Simulation summary

With HSE06, we obtain for As on Ga's site next to Ga on As's site in zinc-blende GaAs (F-43m) (charge +1, spin 1/2, about Cs symmetry, nucleus: As with 3 As at 2.47 Å and 1 Ga at 2.52 Å, part of the defect, 2.52 Å from the atom with the most spin) (remark: probably depends on the cell's size; sensitive to the k-mesh) a ⁷⁵As nuclear quadrupole coupling constant of -121 MHz, an EFG asymmetry parameter η of 0.06, a net spin within the atom's Voronoi cell of 0.004 electrons, a Ns↑ − Ns↓ in the atom's PAW sphere of -0.002 electrons, a local p-channel spin population (PAW-sphere projection) of -0.005 electrons and a d-orbital spin population in the atom's PAW sphere of 0.002 electrons.